Calculated properties

Within GW (G0W0@LDA), titanium dioxide (TiO2) (space group Fm-3m) (keeping the ZrO2 lattice) is found to have a calculated lowest direct band-gap energy E_dir of 2.374 eV. In the lab, unstrained TiO2 (anatase, I41/amd) shows a smallest direct gap of 3.5 eV. alpha-NaFeO2-type NaInO2 (space group R-3m) (on the lattice of CuInO2) was studied in LDA+U, where its calculated lowest direct band-gap energy E_dir equals 1.243 eV. When unstrained NaInO2 (R-3m) is measured, the band gap is 3.9 eV (powder).